First-principles data

Calculations on rhombohedral YLuScAlO$_{6}$ (space group R3) with LDA (remark: doubtful: it includes the strain energy of another functional's geometry) yield a formation energy from the elements of -3.67 eV atom⁻¹.